DFT results

ThBrCl [#11] was studied in rVV10 (remark: without LO-TO splitting), where its maximum zone-center phonon frequency (no LO-TO splitting) equals 246 1/cm.